Calculations on a surface Ru atom (bonded to 2 H and 9 Ru; level with the adsorbate-free surface's top heavy atom) beside reacted Hf(OEt)4 (turned into C8H21HfO4 (with H from the slab, on Ru)) on Ru(0001), with a full layer of H in fcc hollows (coverage 0.63 per nm²) with r²SCAN ΔSCF on r²SCAN+rVV10 geometries (remark: its lab check passed, but had no case like this; other products may be lower) yield a Ru 3d5/2 BE (vs. EF, one-point calibration to experiment) of 279.78 eV, a ruthenium 3d5/2 core-electron binding energy shift (ΔCEBE) from the same level in the substrate of -0.22 eV, a Ru 3d5/2 core-level shift excluding final-state screening, relative to the same line of the substrate of -0.11 eV and a final-state term of ΔEB(Ru 3d5/2) relative to the substrate peak of -0.11 eV.